Simulation summary

We ran DFT-r2SCAN on Mg2CoZn3 (R-3m) and found that its average DOS within approximately ±0.4 eV of the Fermi level is 0.444 states/eV per atom.